Computed values

Crystal, Space group, Case, Theory, Remark, Result
ordered AlSb0.5As0.5, "P-4m2, no. 115", "chlorine incorporated on the antimony sublattice (Cl_Sb), an ordered alloy", HSE06 hybrid DFT, -, "shortest Cl–Al separation, defect charge +2 2.41 Å; chlorine displacement from the lattice site in the +2 charge state 0.41 Å; shortest Cl–Al separation, defect charge 0 2.32 Å; chlorine displacement from the lattice site in the 0 charge state 1.07 Å"
ordered Sc0.125Al0.875N, "Cm, no. 8", "interstitial chlorine atom (Cl_i), an ordered alloy", r2SCAN meta-GGA, the guest may have taken a host atom's site; this charge state isn't settled, "shortest Cl–Al separation, defect charge +4 2.29 Å"